According to r²SCAN, the 121Sb Mössbauer spectrum of La4SnCSb in Cmcm has a Sb isomer shift δ (vs. InSb) of 1.32 mm/s, a Mössbauer quadrupole coupling of antimony of 2.91 mm/s, a V$_{zz}$ at the Sb nucleus of -6.64 ×10²¹ V/m² and an EFG asymmetry parameter η at the Sb site of 0.71.
According to r²SCAN, 121Sb Mössbauer spectroscopy of Pt$_7$BiSb$_2$ in No. 139 has a Sb isomer shift δ (vs. InSb) of 2.13 mm/s, a Mössbauer quadrupole coupling of antimony of 1.79 mm/s, a V$_{zz}$ at the Sb nucleus of -4.08 ×10²¹ V/m² and an EFG asymmetry parameter η at the Sb site of 0.00.
At the r²SCAN level, 121Sb Mössbauer spectroscopy of Sc$_6$GeSb$_2$Se$_3$ in No. 12 shows a Sb isomer shift δ (vs. InSb) of 1.47 mm/s, a Mössbauer quadrupole coupling of antimony of 0.31 mm/s, a V$_{zz}$ at the Sb nucleus of -0.72 ×10²¹ V/m² and an EFG asymmetry parameter η at the Sb site of 0.03.
According to r²SCAN, 121Sb Mössbauer spectroscopy of Zr$_5$Sb$_3$As in No. 193 has a Sb isomer shift δ (vs. InSb) of 1.85 mm/s, a Mössbauer quadrupole coupling of antimony of -4.51 mm/s, a V$_{zz}$ at the Sb nucleus of 10.3 ×10²¹ V/m² and an EFG asymmetry parameter η at the Sb site of 0.13.
At the r2SCAN+rVV10 level, 121Sb Mössbauer spectroscopy of LiPb$_2$SbTe$_4$ in No. 10 shows a Sb isomer shift δ (vs. InSb) of -6.25 mm/s, a Mössbauer quadrupole coupling of antimony of 2.22 mm/s, a V$_{zz}$ at the Sb nucleus of -5.06 ×10²¹ V/m² and an EFG asymmetry parameter η at the Sb site of 0.18.
At the r²SCAN level, the 121Sb Mössbauer spectrum of ZrPt9Sb2 in P4/mmm shows a Sb isomer shift δ (vs. InSb) of 0.34 mm/s, a Mössbauer quadrupole coupling of antimony of 0.79 mm/s, a V$_{zz}$ at the Sb nucleus of -1.80 ×10²¹ V/m² and an EFG asymmetry parameter η at the Sb site of 0.00.
According to r2SCAN+rVV10, 121Sb Mössbauer spectroscopy of Ga$_2$SbP in No. 115 has a Sb isomer shift δ (vs. InSb) of 1.10 mm/s, a Mössbauer quadrupole coupling of antimony of -2.05 mm/s, a V$_{zz}$ at the Sb nucleus of 4.67 ×10²¹ V/m² and an EFG asymmetry parameter η at the Sb site of 0.00.
According to r²SCAN, 121Sb Mössbauer spectroscopy of Tb$_5$Au$_2$Sb in No. 140 has a Sb isomer shift δ (vs. InSb) of 1.69 mm/s, a Mössbauer quadrupole coupling of antimony of 2.36 mm/s, a V$_{zz}$ at the Sb nucleus of -5.39 ×10²¹ V/m² and an EFG asymmetry parameter η at the Sb site of 0.00.
According to r²SCAN, 121Sb Mössbauer spectroscopy of MgHfSb in No. 129 has a Sb isomer shift δ (vs. InSb) of 1.70 mm/s, a Mössbauer quadrupole coupling of antimony of 3.01 mm/s, a V$_{zz}$ at the Sb nucleus of -6.87 ×10²¹ V/m² and an EFG asymmetry parameter η at the Sb site of 0.00.
At the r²SCAN level, 121Sb Mössbauer spectroscopy of SrPt$_2$SbAs in No. 129 shows a Sb isomer shift δ (vs. InSb) of 1.56 mm/s, a Mössbauer quadrupole coupling of antimony of -1.12 mm/s, a V$_{zz}$ at the Sb nucleus of 2.55 ×10²¹ V/m² and an EFG asymmetry parameter η at the Sb site of 0.00.
According to r²SCAN, the 121Sb Mössbauer spectrum of Hf3Ni4Sb2As2 in I-42m has a Sb isomer shift δ (vs. InSb) of 2.43 mm/s, a Mössbauer quadrupole coupling of antimony of 4.30 mm/s, a V$_{zz}$ at the Sb nucleus of -9.80 ×10²¹ V/m² and an EFG asymmetry parameter η at the Sb site of 0.55.
According to r²SCAN, 121Sb Mössbauer spectroscopy of ullmannite-type PdSbTe has a Sb isomer shift δ (vs. InSb) of -2.42 mm/s, a Mössbauer quadrupole coupling of antimony of -9.34 mm/s, a V$_{zz}$ at the Sb nucleus of 21.3 ×10²¹ V/m² and an EFG asymmetry parameter η at the Sb site of 0.00.
At the r2SCAN+rVV10 level, 121Sb Mössbauer spectroscopy of Ba$_6$SbAs$_2$P in No. 14 shows a Sb isomer shift δ (vs. InSb) of 0.94 mm/s, a Mössbauer quadrupole coupling of antimony of -5.71 mm/s, a V$_{zz}$ at the Sb nucleus of 13.0 ×10²¹ V/m² and an EFG asymmetry parameter η at the Sb site of 0.60.
According to r²SCAN, 121Sb Mössbauer spectroscopy of Au$_4$GaSn$_2$Sb in No. 10 has a Sb isomer shift δ (vs. InSb) of -1.77 mm/s, a Mössbauer quadrupole coupling of antimony of -1.81 mm/s, a V$_{zz}$ at the Sb nucleus of 4.13 ×10²¹ V/m² and an EFG asymmetry parameter η at the Sb site of 0.66.
According to r2SCAN+rVV10, 121Sb Mössbauer spectroscopy of NaHgSb in No. 186 has a Sb isomer shift δ (vs. InSb) of -0.06 mm/s, a Mössbauer quadrupole coupling of antimony of 0.73 mm/s, a V$_{zz}$ at the Sb nucleus of -1.67 ×10²¹ V/m² and an EFG asymmetry parameter η at the Sb site of 0.00.
According to r²SCAN, 121Sb Mössbauer spectroscopy of Gd$_3$Cu$_3$Sb$_4$ in No. 220 has a Sb isomer shift δ (vs. InSb) of 1.17 mm/s, a Mössbauer quadrupole coupling of antimony of 7.32 mm/s, a V$_{zz}$ at the Sb nucleus of -16.7 ×10²¹ V/m² and an EFG asymmetry parameter η at the Sb site of 0.01.
According to r²SCAN, the 121Sb Mössbauer spectrum of MnCoNiSb in F-43m has a Sb isomer shift δ (vs. InSb) of 3.04 mm/s and a Mössbauer quadrupole coupling of antimony of 0.00 mm/s.
At the r²SCAN level, 121Sb Mössbauer spectroscopy of Ni$_4$GeSb in No. 63 shows a Sb isomer shift δ (vs. InSb) of 2.42 mm/s, a Mössbauer quadrupole coupling of antimony of -2.28 mm/s, a V$_{zz}$ at the Sb nucleus of 5.20 ×10²¹ V/m² and an EFG asymmetry parameter η at the Sb site of 0.06.
According to r²SCAN, the 121Sb Mössbauer spectrum of RhBiSb in P21/c has a Sb isomer shift δ (vs. InSb) of -0.35 mm/s, a Mössbauer quadrupole coupling of antimony of 8.44 mm/s, a V$_{zz}$ at the Sb nucleus of -19.3 ×10²¹ V/m² and an EFG asymmetry parameter η at the Sb site of 0.58.
At the r2SCAN+rVV10 level, 121Sb Mössbauer spectroscopy of KNa$_2$SbI$_6$ in No. 146 shows a Sb isomer shift δ (vs. InSb) of -8.55 mm/s, a Mössbauer quadrupole coupling of antimony of 0.18 mm/s, a V$_{zz}$ at the Sb nucleus of -0.40 ×10²¹ V/m² and an EFG asymmetry parameter η at the Sb site of 0.00.
According to r2SCAN+rVV10, the 121Sb Mössbauer spectrum of CsSbH2Cl8 in P-1 has a Sb isomer shift δ (vs. InSb) of 4.72 mm/s, a Mössbauer quadrupole coupling of antimony of 1.32 mm/s, a V$_{zz}$ at the Sb nucleus of 3.01 ×10²¹ V/m² and an EFG asymmetry parameter η at the Sb site of 0.97.
At the r2SCAN+rVV10 level, the 121Sb Mössbauer spectrum of Rb2NaSbCl6 in P21/c shows a Sb isomer shift δ (vs. InSb) of -10.92 mm/s, a Mössbauer quadrupole coupling of antimony of 0.23 mm/s, a V$_{zz}$ at the Sb nucleus of -0.52 ×10²¹ V/m² and an EFG asymmetry parameter η at the Sb site of 0.71.
According to r²SCAN, the 121Sb Mössbauer spectrum of Au8Zn2Sb in C2/m has a Sb isomer shift δ (vs. InSb) of -3.29 mm/s, a Mössbauer quadrupole coupling of antimony of -2.37 mm/s, a V$_{zz}$ at the Sb nucleus of 5.41 ×10²¹ V/m² and an EFG asymmetry parameter η at the Sb site of 0.51.
At the r²SCAN level, 121Sb Mössbauer spectroscopy of Pb$_2$YSbO$_6$ in No. 225 shows a Sb isomer shift δ (vs. InSb) of 8.75 mm/s and a Mössbauer quadrupole coupling of antimony of 0.00 mm/s.